DFT results

formula & space group & case & method & remark & result \\
\hline
CaScCuS2Te & Cmcm & neutral Te-on-S antisite, 36-atom cell & HSE12 & - & calculated largest E$_g$ near the Fermi energy 1.083 eV; calculated HOMO-LUMO energy gap ΔE$_{HL}$ 1.083 eV \\
(100) SiV$_7$ surface & No. 139 & thickness t = 8.4 Å & PBEsol & - & specific surface energy 2.65 J/m² \\
CdLu & - & slab model of the (110) surface, approximately 13 Å thick, with In on the outermost Cd sites & WC & - & D(E) averaged from about 0.2 eV below to about 0.2 eV above E$_F$ 0.929 states/eV per atom \\
EuKS$_4$Si & No. 11 & neutral vacancy on the silicon sublattice, supercell of 28 atoms & optPBE-vdW & - & D(E) averaged from about 0.4 eV below to about 0.4 eV above E$_F$ 1.115 states/eV per atom; spin polarization ratio near the Fermi energy 84.99 %; net μ$_{spin}$ per cell 24.63 μ_B; maximum site-projected spin moment 6.353 μ_B \\
double perovskite ZnUBa$_{2}$O$_{6}$ & - & - & HSE06 & - & calculated largest E$_g$ near the Fermi energy 3.733 eV; calculated HOMO-LUMO energy gap ΔE$_{HL}$ 3.733 eV \\
AgCu$_2$Mg & - & slab model of the (100) surface, ~10 Å thick ({110} of the parent tetragonal lattice), outermost Ag replaced by Pd & r2SCAN & doubtful & work function φ 4.05 eV \\
cadmium selenide & - & slab model of the (10$\bar{1}$0) surface, approximately 11 Å thick, with Te on the outermost Se sites & MS2 & - & valence band maximum below the vacuum level 5.19 eV \\
Sr2Zn4AlGe3 & P-4m2 & neutral Zn vacancy (site 1 of 3), 30-atom cell, from the pure elements & r²SCAN+SOC & doubtful: it includes the strain energy of another functional's geometry & defect formation energy 0.98 eV \\
Na2PtS2 & Cmc21 & - & SevenNet-l3i5 (machine-learned potential) & - & cell volume per atom 20.7 A^3/atom \\
Sc$_4$Se$_3$Si & No. 139 & neutral vacancy on the selenium sublattice (site 2 of 2), 32-atom cell, μ$_i$ = μ$_i$(pure element) & SevenNet-0 (machine-learned potential) & - & defect formation energy 3.74 eV \\
Y6Pt13Ga4 & Im-3m & Zn substituting for Pt (next to 6 Y), 1 in 26 & r2SCAN & - & D(E) averaged from about 0.4 eV below to about 0.4 eV above E$_F$ 0.388 states/eV per atom \\
(101) B$_2$Ta$_3$ surface & No. 127 & thickness t = 4.3 Å & HSE12s & doubtful: it includes the strain energy of another functional's geometry & specific surface energy 3.98 J/m² \\
Ca$_2$CoNiO$_2$ & No. 121 & - & r2SCAN & - & magnetic moment 0.17 Bohr magnetons per atom \\
Pb3Sn2S2Se3 & R3m & - & r2SCAN & - & calculated minimum direct energy gap 0.205 eV \\
BaCaGa$_2$Si$_2$ & No. 194 & neutral vacancy on the barium sublattice, 36-atom cell, μ$_i$ = μ$_i$(pure element) & r²SCAN-L & doubtful: it includes the strain energy of another functional's geometry & defect formation energy 2.36 eV \\
CrGaTa$_3$V$_3$ & No. 146 & - & MACE-MPA-0 (machine-learned potential) & - & cell volume per atom 15.1 A^3/atom \\